Simulation summary

Q: What does r²SCAN give for BaMgO8Se2 in R-3?
A: The atomic volume is 13.8 Å3/atom.

Task: estimate the PBEsol result for Ba6HfO14Zr3 in Amm2.
Answer: atomic volume 15.7 Å3/atom

Q: What does PET-OMAD-S (machine-learned potential) give for Cu3Ge2Sc3Si in P-62m?
A: The atomic volume is 15.5 Å3/atom.

Task: estimate the PBEsol result for CrMoN2NbW in P4mm.
Answer: atomic volume 11.6 Å3/atom